DFT results

YScNi2Sb2 (P-4m2, no. 115), temperature: 300 / Boltzmann equation in PET-MAD, on a structure that the potential relaxed and DFT didn't / mean lattice thermal conductivity at 300 K by the Boltzmann equation in a learned potential 7.01 W/(m K) / lattice thermal conductivity in its best direction at 300 K by the Boltzmann equation in a learned potential 7.38 W/(m K) / lattice thermal conductivity in its worst direction at 300 K by the Boltzmann equation in a learned potential 6.28 W/(m K) / ratio of the best direction's lattice thermal conductivity to the worst's at 300 K by the Boltzmann equation in a learned potential 1.18 / mean lattice thermal conductivity with one isotope of each element at 300 K by the Boltzmann equation in a learned potential 7.17 W/(m K) / mean width of the phonons, as a share of their frequency, at 300 K by the Boltzmann equation in a learned potential 0.73 %
InGa3S4 (P63/mmc, no. 194) / r2SCAN+rVV10 / density 4.10 g/cm³ / energy above competing phases 27 meV/atom / cohesive energy 3.74 eV/atom